Compound; Space group; Case; Method; Frequency at 50% cumulative lattice thermal conductivity [cm-1]; Frequency at 90% cumulative lattice thermal conductivity [cm-1]
IrPTe; No. 61; at 300 K; r2SCAN; 79; 124
HfO2; Pca21; at 300 K; r2SCAN; 69; 227
Rb2MnO3; Cmcm; at 300 K; r²SCAN+U; 204; 505
PdIr2F9; P321; at 300 K; r2SCAN; 36; 79
TlV3O6(SeO3)2; P63; at 300 K; r²SCAN+rVV10; 114; 303
CaNb2O3(PO4)2; No. 15; at 600 K; r2SCAN; 81; 693
CaCuO2; No. 65; at 300 K; r2SCAN; 108; 303
M-type GdTaO4; C2/c; at 300 K; r2SCAN; 64; 282